DFT results

At the r²SCAN+rVV10 level, a gain peak (mostly the antisymmetric C-H stretch of CH3 bonded to Ga) in the infrared difference spectrum (after less before, reacting groups only, field normal to the surface, 20 cm-1 line width) of the step O-SiMe3* + GaMe3 → O-GaMe2* + SiMe4 (earlier: SiMe3(NMe2) binds at O-H and loses NMe2 as HNMe2) on SiO₂(101) (α-cristobalite, 4.9 single silanols/nm²) (cell area 1.6 nm²) (remark: such values missed their lab check in r2SCAN+rVV10; the product may have lower forms) shows an ω_harm of 3118 cm^-1. According to DFT-PBEsol, the band of the scissor of CH2 bonded to C and Zn (one mode per cell) at the reacting site after the step ZnEt2 → ZnEt* + Et* on bare (0001)-oriented Ru (cell area 1.0 nm²) (remark: such values missed their lab check in r2SCAN+rVV10; the product may have lower forms) has an ω_harm of 1373 cm^-1. According to rev-vdW-DF2, the band of the symmetric Si-C stretch of CH3 bonded to Mo and Si (one mode per cell) at the reacting site after the step SiMe3(NMe2) → SiMe3* + NMe2* on bare (110)-oriented Mo (cell area 1.1 nm²) (remark: such values missed their lab check in r2SCAN+rVV10; the product may have lower forms) has an ω_harm of 573 cm^-1. According to r²SCAN+rVV10, the band of the scissor of SiH2 bonded to Cl and Ge (one mode per cell) at the reacting site after the step SiH2Cl2(g) → SiH2Cl* + Cl* (at two bonded surface atoms (bare Si and bare Ge)) on otherwise H-terminated Si(110) (cell area 1.3 nm²) (remark: the product may have lower forms) has an ω_harm of 929 cm^-1 and a harmonic freq. (deuterated, H → D) of 670 cm^-1. According to HSE06 at r²SCAN's lattice, B on C's site next to B on Si's site in 4H-SiC [P63mc] (4H polytype, charge 0, Cs symmetry, local vibrational mode: the 2nd highest of 2, mostly of atoms other than the defect's B and B, in a phonon gap) (remark: its lab check passed, but had no case like this) has a harmonic vibrational wavenumber of 671 cm^-1. According to RPBE at r²SCAN's lattice, Si on Hf's site next to Sr on Hf's site in HfZrO4 [Pc] (polar orthorhombic phase, Hf and Zr in alternate (001) planes, charge -2, C1 symmetry, local vibrational mode: the highest of 3) (remark: its lab check passed, but had no case like this) has a harmonic vibrational wavenumber of 854 cm^-1. At the rev-vdW-DF2 level, the band of the Al-O stretch of OH bonded to Al (2 modes per cell) at the reacting site after the step O-H* + MoO2Cl2 → O-MoO2Cl* + HCl on AlN(10-10), with one OH on each top Al and one H on each top N (0.9 nm² cell) (remark: the product may have lower forms) shows an intensity-weighted mean harmonic frequency of 752 cm^-1. At the r²SCAN+rVV10 level, the band of the O-H stretch of hydrogen-bonded OH bonded to Ga and In (one mode per cell) at the reacting site before the step O-AlCl2* + H2O → O-AlCl(OH)* + HCl (earlier: AlCl3 monomer binds at O-H and loses Cl as HCl) on amorphous InGaZnO4 with 6.9 OH per nm² (1.2 nm² cell) (remark: such values missed their lab check in r2SCAN+rVV10; one small patch, and a learned potential made the glass) shows an ω_harm of 3340 cm^-1 and a harmonic freq. (deuterated, H → D) of 2436 cm^-1. According to DFT-HSE06, a complex of Ga at a substitutional site and a Li interstitial defect (Ga_Ge–Liᵢ) in diamond-cubic germanium (at the measured lattice, charge 0, C3v symmetry, local vibrational mode: the highest of 2, mainly a stretch of Ga-Li) has a vibrational wavenumber in the harmonic approximation using a cell with 64 sites and a single k point of 388 cm^-1. At the PBEsol at r²SCAN's lattice level, C on As's site next to interstitial Li in zinc-blende GaAs [F-43m] (charge 0, C3v symmetry, local vibrational mode: the 2nd highest of 4, 2-fold degenerate) shows a vibrational wavenumber in the harmonic approximation using a cell with 64 sites and a single k point of 523 cm^-1. According to r²SCAN+rVV10, the band of the N-H stretch of weakly hydrogen-bonded NH bonded to three Ga (one mode per cell) at the reacting site after the step N-H* + SiMe3(NMe2) → N-SiMe3* + HNMe2 on GaN(10-10) with 1 ML NH₂ atop surface Ga and 1 ML H atop surface N (one per site) (cell area 1.0 nm²) (remark: the product may have lower forms) has an ω_harm of 3399 cm^-1 and a harmonic freq. (deuterated, H → D) of 2483 cm^-1. According to HSE06 at r²SCAN's lattice, a complex of substitutional N on the O site and substitutional Sr on the Hf site (N_O–Sr_Hf) in o-hafnium oxide [Pca2₁, No. 29] (charge +2, at a 3-fold site of O, C1 symmetry, local vibrational mode: the 2nd highest of 2, an asymmetric O-N-O stretch) (remark: its lab check passed, but had no case like this) has a harmonic vibrational wavenumber of 1063 cm^-1.